amorphous SiO2 with 4.1 OH per nm², ZrCl4 adsorbed, 1.45 nm² cell
functional: transition-state theory on r2SCAN+rVV10
remark: not checked against measurements; one patch of a glass that a learned potential made; the slab has a lower form
Arrhenius E$_{des}$ for intact molecular desorption at 250 °C: 1.20 eV
log10 of the prefactor of molecular desorption in s⁻¹ at 250 °C: 17.4
log10 k$_{des}$ (k$_{des}$ in s⁻¹) for desorption of the intact molecule at 150 °C: 3.1
log10 k$_{des}$ (k$_{des}$ in s⁻¹) for desorption of the intact molecule at 250 °C: 5.9
log10 k$_{des}$ (k$_{des}$ in s⁻¹) for desorption of the intact molecule at 350 °C: 7.7
log10 k$_{des}$ (k$_{des}$ in s⁻¹) for desorption of the intact molecule at 450 °C: 9.0

a-Si$_3$N$_4$ with 4.3 NH$_2$/nm² and 4.3 NH/nm², HfCl4 adsorbed on a full inhibitor layer of pivalic acid (bound by tBuCOOH + NH2* → C5H9O2* + NH3; 3.4 per nm²), less one molecule per cell,, 1.16 nm² of surface per supercell
functional: transition-state theory on optB88-vdW//r2SCAN+rVV10
remark: not checked against measurements; one patch of a glass that a learned potential made; the slab has a lower form; with estimated vibrations
Arrhenius E$_{des}$ for intact molecular desorption at 250 °C: 1.35 eV
log10 k$_{des}$ (k$_{des}$ in s⁻¹) for desorption of the intact molecule at 150 °C: 2.8
log10 k$_{des}$ (k$_{des}$ in s⁻¹) for desorption of the intact molecule at 250 °C: 5.8
log10 k$_{des}$ (k$_{des}$ in s⁻¹) for desorption of the intact molecule at 350 °C: 7.9

clean (110) facet of W, tetrakis(dimethylamido)molybdenum adsorbed on a full inhibitor layer of aniline (bound by aniline → C6H6N* + ½ H2; 2.0 per nm²), 1.48 nm² of surface per supercell
functional: transition-state theory on r2SCAN+rVV10
remark: not checked against measurements; with estimated vibrations
Arrhenius E$_{des}$ for intact molecular desorption at 250 °C: 0.84 eV
log10 of the prefactor of molecular desorption in s⁻¹ at 250 °C: 18.6
log10 k$_{des}$ (k$_{des}$ in s⁻¹) for desorption of the intact molecule at 150 °C: 8.6
log10 k$_{des}$ (k$_{des}$ in s⁻¹) for desorption of the intact molecule at 250 °C: 10.5
log10 k$_{des}$ (k$_{des}$ in s⁻¹) for desorption of the intact molecule at 350 °C: 11.8

amorphous Al$_2$O$_3$ surface with an OH density of 7.2 nm⁻², benzoic acid adsorbed, 1.11 nm² of surface per supercell
functional: transition-state theory on ωB97M-V//r2SCAN+rVV10
remark: not checked against measurements; includes a surface proton's move; one patch of a glass that a learned potential made; the slab has a lower form
Arrhenius E$_{des}$ for intact molecular desorption at 250 °C: 1.56 eV
log10 k$_{des}$ (k$_{des}$ in s⁻¹) for desorption of the intact molecule at 150 °C: 0.4
log10 k$_{des}$ (k$_{des}$ in s⁻¹) for desorption of the intact molecule at 250 °C: 3.9
log10 k$_{des}$ (k$_{des}$ in s⁻¹) for desorption of the intact molecule at 350 °C: 6.3
log10 k$_{des}$ (k$_{des}$ in s⁻¹) for desorption of the intact molecule at 450 °C: 8.1

bare Ru(0001), RuO4 adsorbed on a full inhibitor layer of butanethiol (bound by BuSH → C4H9S* + ½ H2; 5.7 per nm²), 1.57 nm² cell
functional: transition-state theory on rev-vdW-DF2//r2SCAN+rVV10
remark: not checked against measurements; each molecule is taken to wait as the bound ion; it binds more strongly between the inhibitors; the adsorbed precursor is ionized, so this holds only at about one per cell; with estimated vibrations
Arrhenius E$_{des}$ for intact molecular desorption at 250 °C: 0.88 eV
log10 k$_{des}$ (k$_{des}$ in s⁻¹) for desorption of the intact molecule at 150 °C: 4.9
log10 k$_{des}$ (k$_{des}$ in s⁻¹) for desorption of the intact molecule at 250 °C: 7.0
log10 k$_{des}$ (k$_{des}$ in s⁻¹) for desorption of the intact molecule at 350 °C: 8.3

amorphous HfO$_2$ surface with an OH density of 6.7 nm⁻², tetrakis(dimethylamido)hafnium adsorbed on a full inhibitor layer of (diethylamino)trimethylsilane (bound by SiMe3(NEt2) + H* → SiC3H9* + C4H11N; 2.5 per nm²), less one molecule per cell,, 1.19 nm² of surface per supercell
functional: transition-state theory on r2SCAN+rVV10
remark: not checked against measurements; one patch of a glass that a learned potential made; with estimated vibrations
Arrhenius E$_{des}$ for intact molecular desorption at 250 °C: 0.93 eV
log10 of the prefactor of molecular desorption in s⁻¹ at 250 °C: 19.1
log10 k$_{des}$ (k$_{des}$ in s⁻¹) for desorption of the intact molecule at 150 °C: 8.0
log10 k$_{des}$ (k$_{des}$ in s⁻¹) for desorption of the intact molecule at 250 °C: 10.2
log10 k$_{des}$ (k$_{des}$ in s⁻¹) for desorption of the intact molecule at 350 °C: 11.6